DFT results

Pb2GeSi (No. 12) was studied in PET-OMAD-S (machine-learned potential) (remark: without LO-TO splitting), where its highest optical phonon frequency at Γ equals 405 cm^-1.
Sr2MgReS6 (No. 87) was studied in MACE-MPA-0 (machine-learned potential) (remark: doubtful: it relaxed to a cell whose proportions differ from the given one's by over 8%; without LO-TO splitting), where its highest optical phonon frequency at Γ equals 362 cm^-1.